When Sb on Si's site next to interstitial Si in diamond cubic Si (Fd-3m) (charge 0, spin 1/2, about Cs symmetry, nucleus: Si with 4 Si at 2.29 to 2.44 Å, part of the defect, 3.05 Å from the atom with the most spin) is calculated with HSE06, the net spin on the atom (in its Voronoi cell) is 0.059 electrons, the net s spin on the atom (in its PAW sphere) is 0.001 electrons and the net p spin on the atom (in its PAW sphere) is 0.025 electrons.